formula & symmetry & method & remark & ΔH$_f$ [eV/atom] \\
\hline
LaCoSi & P4/nmm & DFT-LDA & doubtful: it includes the strain energy of another functional's geometry & -0.67 \\
TlPt$_6$Cr & No. 123 & WC & doubtful: it includes the strain energy of another functional's geometry & -0.14 \\